r²SCAN+rVV10 run on Mo₂O₇Zr in P2₁, monoclinic finished: E_f = -2.59 eV atom⁻¹
r²SCAN+rVV10 run on O₇Ru₂W in P2₁, monoclinic finished: E_f = -1.64 eV atom⁻¹
r²SCAN+U run on Co2MnSiO6 in Pna21 finished: E_f = -1.98 eV atom⁻¹
r²SCAN+rVV10 run on As₂Au₄CuNb in C2/m, monoclinic, spin-restricted finished: E_f = -0.16 eV atom⁻¹